VSiO₂ (R-3m) was studied in HSE, where its mean atomic volume equals 9.4 Å^3/atom.

MoWSn₂S₈ (P3m1) (-1% [1-100] uniaxial strain) was studied in MACE-MPA-0+D3(BJ) (machine-learned potential), where its mean atomic volume equals 19.3 Å^3/atom.

Ga₂Co₂₁B₆ (Fm-3m) (8 GPa) was studied in GGA-PBEsol, where its mean atomic volume equals 9.3 Å^3/atom.

Within r²SCAN, CsCl-type CoSi (-3% isotropic strain within the (001) plane) is found to have a mean atomic volume of 10.4 Å^3/atom.

Within GGA-PBEsol, MnMoWV (F-43m) is found to have a mean atomic volume of 13.6 Å^3/atom.

Within r²SCAN+D4, C₈H₆O₂ (P2₁/c) is found to have a mean atomic volume of 10.0 Å^3/atom.

PbBa₂Br₃I₃ (P3) was studied in HSE, where its mean atomic volume equals 36.2 Å^3/atom.

Al₂GaP₂As (P3m1) was studied in PET-MAD-S 1.6 (machine-learned potential), where its mean atomic volume equals 21.3 Å^3/atom.